First-principles data

| compound | symmetry | system | theory | remark | result |
|---|---|---|---|---|---|
| Si | - | Li–O complex (Li_i–O_i), charge +1, Cs symmetry, local vibrational mode: the 4th highest of 4, mostly of atoms other than the defect's O and Li | r2SCAN | - | isotope shift of the harmonic wavenumber (⁶Li in place of ⁷Li at the defect's Li) 2.3 cm-1 |
| monoclinic HfO2 | - | Ti–H complex (Ti_Hf–H_i), charge +1, C1 symmetry, local vibrational mode: the highest of 2, mainly a stretch of O-H | r2SCAN | - | isotope shift of the harmonic wavenumber (D in place of the defect's H) -978.5 cm-1; harmonic H/D wavenumber ratio (D in place of the defect's H) 1.376; isotope shift of the harmonic wavenumber (¹⁸O in place of ¹⁶O at an O 0.97 Å from the defect's H) -11.0 cm-1 |
| 4H-CSi | - | C–H complex (C_i–H_i), 4H polytype, charge -1, C1 symmetry, local vibrational mode: the highest of 7 found about its light atoms, mainly a stretch of C-H | r2SCAN | further local modes may be missing | isotope shift of the harmonic wavenumber (D in place of the defect's H) -798.6 cm-1; harmonic H/D wavenumber ratio (D in place of the defect's H) 1.366; isotope shift of the harmonic wavenumber (¹³C in place of ¹²C at the defect's C) -7.7 cm-1 |
| alpha-quartz O2Si | #154 | C–Mg complex (C_O–Mg_Si), charge 0, C1 symmetry, local vibrational mode: the only one, mainly a stretch of O-C | r2SCAN | its lab check passed, but had no case like this; the ground state's spin is unsure; may lie within the host's longitudinal optical band | isotope shift of the harmonic wavenumber (¹³C in place of ¹²C at the defect's C) -28.4 cm-1; isotope shift of the harmonic wavenumber (¹⁸O in place of ¹⁶O at an O 1.37 Å from the defect's C) -21.8 cm-1 |